Computed values

r2SCAN gives Li on Ni's site in B2 NiAl (Pm-3m) (remark: not checked against measurements) a relaxation volume of 2.6 Å³, a slope of the formation energy with tensile biaxial strain in the (001) plane of -21 meV/% and a slope of the formation energy with tensile strain under uniaxial stress along [100] of -6 meV/%.
r2SCAN+rVV10//rev-vdW-DF2 gives the elementary step CH<sub>2</sub>OH* + * → CHOH* + H* on Pt(111) (remark: the same calculation in rev-vdW-DF2 missed its lab check) an activation barrier from the adsorbed reactant of 0.49 eV.
harmonic transition-state theory on rev-vdW-DF2 predicts that splitting of RuH(PF<sub>3</sub>)<sub>2</sub>* into co-products RuH(PF<sub>3</sub>)* and PF<sub>3</sub>* on the (0001) face of ruthenium (remark: this method missed its lab check on barriers; a bond is so stretched that an adsorbate may be little more than its pieces; a ligand is bound by another atom than usual) has a log10 of the forward rate constant in s⁻¹ (200 °C) of 12.7, a log10 of the forward rate constant in s⁻¹ (300 °C) of 12.8, a log10 of the forward rate constant in s⁻¹ (400 °C) of 12.8 and a log10 of the backward rate constant in s⁻¹ (300 °C, per site at unit coverages) of 9.1.
B2GP-PLYP-D3(BJ)//ωB97X-D3(BJ) gives the gas-phase dissociative ionization e⁻ + AlCl(NEtMe) → Al(NEtMe) + Cl⁺ + 2 e⁻ (remark: not checked against measurements) a thermochemical threshold energy at 0 K of 16.22 eV.
LDA gives tetragonal (P42/nmc) Hf0.5Zr0.5O2 with uncompensated vacancies on 4.69% of the O sites (stress-free, one quasi-random Hf16Zr16O61 cell) (remark: not checked against measurements) a calculated band gap (counting any defect levels) of 0.81 eV.
transition-state theory on ωB97M-V//r2SCAN+rVV10 predicts that the reaction Mo(CO)6 → Mo(CO)5* + CO at a full inhibitor layer of acetic acid (bound by AcOH + OH* → C2H3O2* + H2O; 3.4 per nm²), less one molecule per cell, on amorphous SiO<sub>2</sub> surface with an OH density of 4.1 nm⁻² (1.45 nm² slab cell, gas phase at 10 Pa) (remark: not checked against measurements; one patch of a glass that a learned potential made; the slab has a lower form; with estimated vibrations) has a Arrhenius activation energy of the reaction from the adsorbed state (250 °C) of 1.24 eV, a log10 of the rate constant of the reaction from the adsorbed state in s⁻¹ (250 °C) of 1.2, a log10 of the reverse rate constant in s⁻¹ (250 °C) of 9.1, a Arrhenius activation energy of desorption of the gaseous product (250 °C) of 0.12 eV, a log10 of the rate constant of desorption of the gaseous product in s⁻¹ (250 °C) of 12.4 and a log10 of the reaction probability per collision (250 °C) of -9.8.
rev-vdW-DF2 gives a layer of F adatoms on C54-TiSi<sub>2</sub>(131) with Si/Ti termination (lattice constants a < b < c) (surface cell area 1.11 nm²) a work function (12.7 per nm²) of 6.66 eV and a mean Bader charge per adsorbate (12.7 per nm²) of -0.78 e.
PBEsol ΔSCF on r2SCAN+rVV10 geometries predicts that a surface In atom (bonded to 4 O, and to Cl of the adsorbate; 1.3 Å below the adsorbate-free surface's top heavy atom) beside intact adsorbed TiCl4 on OH-terminated amorphous InGaZnO<sub>4</sub> (6.9 OH nm⁻²) (surface concentration Γ = 0.86 nm⁻²) (remark: its lab check passed, but had no case like this; one small patch, and a learned potential made the glass; the surface is metastable, as it has a lower form; its calibration, in a metal, may not carry over; a bond of the surface opens) has a core-level In 3d5/2 binding energy (from the vacuum level of the adsorbate-free surface, calibrated to one measured line) of 449.51 eV.
rev-vdW-DF2 predicts that Al(C2H5)2(hfac) adsorbed on Al-terminated θ-CuAl2(001) (hfac: hexafluoroacetylacetonate) (remark: this method missed its lab check) has an adsorption energy (negative if bound) of -2.56 eV and a formation energy (against Al(s), CH4(g), H2O(g), HF(g) and H2(g)) of 8.16 eV.
binary-encounter-Bethe (BEB) theory on Hartree-Fock orbitals with an ωB97M-V threshold gives gaseous ClCN (name: cyanogen chloride) a peak total electron-impact ionization cross section of 5.75 Å².
ωB97M(2) with measured sublimation enthalpies gives the reaction Rh(CH2CHCHCH2)Cp(g) + 5/6 chd(g) → Rh(s) + 3/2 C6H6(g) + CpH(g) + 4/3 H2(g) (chd: 1,3-cyclohexadiene) (remark: the same calculation in ωB97M-V missed its lab check) a reaction enthalpy at 298 K of -0.58 eV.
r2SCAN+rVV10 predicts that the band of the bend of SiH bonded to three Si (4 modes per cell) at the reacting site before the step GeH3* → GeH* + H2(g) (at two bonded surface atoms (Si-GeH3 and Si-H)) on otherwise H-terminated Si(110) (cell area 1.3 nm²) (remark: not checked against measurements; this method's intensities are noisy on Si and Ge, and weak ones by twofold or more) has an infrared intensity (per cell, field normal to the surface) of 1.4 km/mol.